With PBEsol, we obtain for Sn substituting for Li (site 1 of 3) in Li7TaO6 (R3) (1 in 14) an energy of substitution of 5.55 eV. With r²SCAN, we obtain for a Cl substitutional on C (next to 3 Hf, 1 Nb and 2 V) in VHf$_{2}$NbC$_{4}$ (P$\bar{1}$, triclinic) (1 in every 16 substituted) a density of electronic states g(E) within roughly 0.4 eV on either side of the Fermi level of 0.291 states/eV per atom. With optB88-vdW, we obtain for a neutral Cl vacancy in a sheet of CaO$_{4}$Cl$_{2}$ (pure-element reservoirs, 28-atom supercell) an E$_{form}$ of 0.78 eV. With r²SCAN, we obtain for a MgAgCu$_{2}$(100) slab (I4/mmm, tetragonal) (film thickness 7.7 Å) a surface formation energy of 1.16 J/m^2. Calculations on a neutral Cd-on-Sn antisite (site 3 of 3) in Cd2Sn3ZnO6 (Cm) (24-atom cell, from the pure elements) with HSE06+D3(BJ) (remark: doubtful: it includes the strain energy of another functional's geometry) yield an E$_{form}$ of 2.27 eV. With HISS, we obtain for Bi substituting for Te in UAsTe (P4/nmm) (1 in 8) (remark: doubtful: the cells may be in different spin or electronic states, so their differences needn't come from the stated change) a M$_{tot}$ per cell of 19.23 μB and a largest single-site spin moment (m$_{max}$) of 2.606 μB. With DSH, we obtain for a Ti substitutional on Al (site 2 of 2) in In$_{3}$AlAs$_{4}$ (Cm, monoclinic) (1 in every 6 substituted) a calculated maximum gap around the Fermi energy of 1.002 eV, a calculated HOMO-LUMO gap of 1.002 eV, a M$_{tot}$ per cell of 1 μB and a largest single-site spin moment (m$_{max}$) of 0.940 μB. Calculations on a neutral Pt vacancy in PtNi$_{3}$GeSi$_{3}$ (R3, rhombohedral) (periodic cell with 32 atoms) with r²SCAN yield a density of electronic states g(E) within roughly 0.4 eV on either side of the Fermi level of 0.391 states/eV per atom. Calculations on a PdNiF$_{6}$(11$\bar{2}$0) slab (R$\bar{3}$, rhombohedral) (film thickness 12.3 Å) with HSE06 yield a calculated E$_{g}$ of 2.66 eV. Calculations on a neutral Sc vacancy (15-fold site) in Sc3IrO (Cmcm) (30-atom cell) with PBEsol yield a density of electronic states g(E) within roughly 0.4 eV on either side of the Fermi level of 0.728 states/eV per atom. With PBEsol, we obtain for Mn2Pt6Ni (Fmmm) (remark: not the ground state) a density of electronic states g(E) within roughly 0.2 eV on either side of the Fermi level of 0.931 states/eV per atom, a spin polarisation of the electronic states near the Fermi level of 41.68 % and a largest single-site spin moment (m$_{max}$) of 3.364 μB. Calculations on an α-RuP$_{4}$(010) slab (film thickness 7.0 Å) with GW (G0W0@r²SCAN) (remark: doubtful) yield a calculated E$_{g}$ of 0.69 eV. In the lab, bulk RuP4 (r, CdP4 type, P21/c) shows a band gap of 0.38 eV (powder, 300 to 500 K, thermal gap, twice the resistivity activation energy, resistivity vs temperature). With PBEsol+DMFT, we obtain for MoPt3 (P4/mmm) a maximum PM-phase persistent d-shell moment of 0.164 μB and a maximum short-time (τ = 0) d-shell moment of 1.776 μB. With HSE06, we obtain for HgP$_{2}$ (P4$_{3}$2$_{1}$2, tetragonal) an atomic volume of 23.0 Å3/atom. Calculations on a (100) film of Y2Mo2Ge2C (about 9 Å thick (on the ordered crystal's own axes), with Cr for the outermost Mo) with PBEsol yield an average nearest-neighbor distance of 2.263 Å, a geometric thickness (center to center of the outermost atoms) of 7.874 Å and a d$_{NN}$ between a substituted site and the rest of the film of 1.837 Å. Calculations on ScZrN$_{2}$ (R$\bar{3}$m, rhombohedral) with PBEsol (remark: without LO-TO splitting) yield a highest Γ-point phonon frequency of 582 cm-1. Calculations on Pb substituting for Sn in CaLaAuSn (F-43m) (1 in 8) with PBEsol yield a calculated HOMO-LUMO gap of 0.000 eV. Calculations on Pb$_{4}$SnS$_{5}$ (C2/m, monoclinic) with mBEEF (remark: doubtful: it includes the strain energy of another functional's geometry) yield a ΔH$_{f}$ of -0.50 eV per atom. Calculations on a Ge_O center in 2H-barium nickelate (P6₃/mmc, hexagonal) (1-in-18 replacement) with PBEsol+U yield a M$_{tot}$ per cell of 4 μB and a largest single-site spin moment (m$_{max}$) of 1.031 μB. Calculations on a (100)-oriented film of LaAg$_{4}$Al$_{2}$ (approximately 10 Å thick, indexed in the ordered unit cell, with Au on the outermost Ag sites) with HSEsol yield a calculated E$_{g}$ of 0.00 eV. With r²SCAN, we obtain for Eu$_{2}$Ca$_{4}$Sn$_{5}$Pb$_{3}$ (C2, monoclinic) an atomic volume of 31.9 Å3/atom. Calculations on an Ag$_{6}$Al(101) slab (I4/mmm, tetragonal) (film thickness 8.7 Å) with r²SCAN+SOC (remark: doubtful) yield a density of electronic states g(E) within roughly 0.2 eV on either side of the Fermi level of 0.296 states/eV per atom. Calculations on a Se substitutional on Sb in a sheet of GeSbTe$_{3}$ (1 in every 8 substituted) with HSE12 yield a work function Φ of 5.13 eV. Calculations on ScNi$_{2}$Cu$_{4}$ (I4/mmm, tetragonal) with r²SCAN yield a density of electronic states g(E) within roughly 0.4 eV on either side of the Fermi level of 0.636 states/eV per atom.